DFT results

* NH<sub>2</sub>/NH-terminated β-Si<sub>3</sub>N<sub>4</sub>(0001) with 6.0 NH<sub>2</sub> nm⁻² and 6.0 NH nm⁻², N atom (in H6HfN3; bonded to 2 H and Hf; accepting an H bond from N; one of 3 alike) of the adsorbed product of the step N-Hf(NH2)2(NEtMe)* + NH3 → N-Hf(NH2)3* + HNEtMe (earlier: Hf(NEtMe)4 binds at N-H and loses NEtMe as HNEtMe, then NH3 replaces the grafted group's NEtMe with NH2, releasing HNEtMe (twice)), areal coverage of 0.67 per square nanometer: r2SCAN ΔSCF on r2SCAN+rVV10 geometries (remark: its lab check passed, but had no case like this; the product may have lower forms) N 1s XPS peak position on a binding-energy scale zeroed at the adsorbate-free surface's vacuum level and calibrated with one measured line 401.29 eV, nitrogen 1s core-electron binding energy shift (ΔCEBE) from the same level in the substrate 0.87 eV, N 1s initial-state shift vs. the substrate line 0.03 eV, core-hole screening contribution to the N 1s BE shift relative to the substrate signal 0.84 eV
* α-cristobalite SiO<sub>2</sub>(101) surface with 4.9 single silanol groups per nm², N atom (in C6H16MoN3; bonded to C and Mo) of the adsorbed product of the step O-Mo(NtBu)2(NMe2)* → O-Mo(NtBu)(NMe2)(NH)* + Me2C=CH2 (earlier: Mo(NtBu)2(NMe2)2 binds at O-H and loses NMe2 as HNMe2), areal coverage of 0.61 per square nanometer: PBEsol ΔSCF on r2SCAN+rVV10 geometries (remark: its lab check passed, but had no case like this; the product may have lower forms) N 1s XPS peak position on a binding-energy scale zeroed at the adsorbate-free surface's vacuum level and calibrated with one measured line 403.34 eV